First-principles data

At the r²SCAN+U level, CrSn(SO4)2 (C2/m) shows an electric field gradient V_zz at Cr of -9.37 ×10²¹ V/m², a (V_xx − V_yy)/V_zz at the Cr site of 0.11, a size of the Cr NMR quadrupolar coupling C_Q of 34.0 MHz, a frequency of the uppermost Cr NQR line of 17.0 MHz, an electric field gradient V_zz at Sn of -6.32 ×10²¹ V/m² and a (V_xx − V_yy)/V_zz at the Sn site of 0.35.

At the r²SCAN+rVV10 level, RaTeSe2 (Pm) shows an atomic volume of 33 A^3/atom.